First-principles data

Co in Fm-3m, (111) surface, 6.1 Å film by LDA => magnetization M 1.66 Bohr magnetons per atom
Sc2AlN3 in Immm, Ca substituting for Sc, 1 in 10 by GGA-PBEsol => ΔE_sub 3.65 eV
Al2Ta3SiC5 in P1 by GGA-PBEsol => cell volume per atom 11.0 Å^3/atom
AgTaO3 in R-3c, (11-20) surface, 8.2 Å film by GGA-PBEsol => ionisation energy 5.86 eV
rutile VO2 in P42/mnm, (001) surface, 5.7 Å film by PBE+U => maximum site-projected spin moment 1.052 μ_B
Ge3C in P3m1 by PET-OMAD-S (machine-learned potential) => incompressibility 97 GPa
Sc2O3 (scandium oxide) in R3m, (11-20) facet, 8.5-Å-thick slab by PW91 (remark: doubtful: it includes the strain energy of another functional's geometry) => specific surface energy 0.80 J m⁻²
InPN2 in P3m1, two-dimensional crystal, 1-layer by LDA (remark: doubtful) => electron work function 5.13 eV